r²SCAN on HSE06 geometries run on 4H-SiC, complex formed by a B-on-Si substitution and a Cl-on-C substitution (B_Si–Cl_C), 4H polytype, charge -1, spin 1/2, on the hexagonal site of C and the quasi-cubic site of Si, about C1 symmetry, nucleus: Si with 4 C at 1.88 to 1.89 Å, 2.68 Å from the atom with the most spin (remark: rough, as it's sensitive to the k-mesh; the isotropic part lacks core polarization) finished: ²⁹Si isotropic hf coupling (A_xx + A_yy + A_zz)/3 = -30.2 MHz, axial component b of the ²⁹Si hyperfine tensor (A∥ = a + 2b) = -1.12 MHz
r²SCAN (VASP) run on B1 P1 [F-43m, #216], Tl_B at the (111) CTB, rotation twin, q = 0, ΔE = E(defect at twin) − E(defect in bulk) (remark: not checked against measurements) finished: E_site (hexagonal stacking, 1.0 Å from the fault midplane toward the anion face) = -0.242 eV, segregation energy in a cubic-stacked layer 1.6 Å from the fault centre towards the cation face = -0.145 eV, segregation energy E_seg (negative if favorable) in locally cubic stacking, 3.6 Å from the fault center on the anion-face side = 0.063 eV, segregation energy in a cubic-stacked layer 4.3 Å from the fault centre towards the cation face = 0.013 eV, segregation energy in a cubic-stacked layer 6.9 Å from the fault centre towards the cation face = 0.002 eV
HSE06 run on α-Ga2O3 [R-3c], La on Ga's site (remark: this charge state isn't settled) finished: nearest-neighbour distance d_NN of La (neighbour: O), charge +3 = 2.21 Å, distance of the La atom from the lattice site, charge +3 = 0.63 Å
r²SCAN on HSE06 geometries run on alpha-Al₂O₃ [R-3c, #167], complex formed by a F-on-O substitution and a Mg-on-Al substitution (F_O–Mg_Al), charge +1, spin 1/2, about C1 symmetry, nucleus: O with 4 Al at 1.87 to 2.03 Å, 2.49 Å from the atom with the most spin (remark: HSE06, which gave the structure, may spread the hole too far) finished: electric quadrupole interaction constant eQV_zz/h of O-17 = -1.23 MHz, spin density integrated over the atom's Voronoi cell = 0.161 electrons
r2SCAN run on gallium zinc oxide (amorphous, 1 Ga per 5 Zn), Zn atom (bonded to 4 O; 3.06 Å from the defect) at interstitial H (charge -1; as a hydroxyl; nearest metals Zn at 2.5 Å, Zn at 2.6 Å, Zn at 2.7 Å, Zn at 2.8 Å and Zn at 2.9 Å) (remark: not checked against measurements; a learned potential made the glass; metals trap two of the electrons, and in HSE06 such forms are almost never as stable as charge +1; includes a lasting rearrangement of the glass; without the cell's charged background, about 0.2 eV higher per unit of positive charge; with the core hole its sign may differ) finished: Zn 1s binding energy shift in the initial-state approximation, relative to the Zn mean in the pristine film = 0.09 eV, change in the atom's initial-state Zn 1s binding energy on introducing the defect = 0.05 eV
LAK on r²SCAN geometries run on F-43m GaSb containing 2.7×10²⁰ cm⁻³ of C_Sb defects (1.56% of Sb sites), neutral dopants in a periodic supercell, lattice constants fixed at the undoped r2SCAN+rVV10 values, without SOC (remark: the same calculation in HSE06 missed its lab check) finished: blue shift of the absorption edge = 0.194 eV, optical m* for p-type carriers = 0.318 mₑ, ħω_p = 1.09 eV
rev-vdW-DF2 run on bare Mo(110) surface, band of the up-and-down vibration of H bonded to three Mo (mixed with the in-plane vibration of H bonded to three Mo; one mode per cell) at the reacting site after the step NH2* → NH* + H* (earlier: NH2 is adsorbed alone), simulation cell of 1.1 nm² (remark: such values missed their lab check in r2SCAN+rVV10; the product may have lower forms) finished: band position (harmonic approximation) = 1188 cm-1
r2SCAN run on amorphous In-Ga-Zn-O (In:Ga:Zn = 2:1:3), O atom (bonded to 1 In and 3 Zn; 2.61 Å from the defect) at an O vacancy holding one H (charge -1; as H on metal; the missing O was bonded to 1 In and 2 Zn; nearest metals Zn at 1.2 Å, In at 1.8 Å, Zn at 2.0 Å, Zn at 3.2 Å and Zn at 3.3 Å) (remark: not checked against measurements; a learned potential made the glass; it may ionize in a larger cell; metals trap two of the electrons, and in HSE06 such forms are almost never as stable as charge +1; without the cell's charged background, about 0.2 eV higher per unit of positive charge; with the core hole its sign may differ) finished: O 1s binding energy shift in the initial-state approximation, relative to the O mean in the pristine film = -0.62 eV, change in the atom's initial-state O 1s binding energy on introducing the defect = -0.17 eV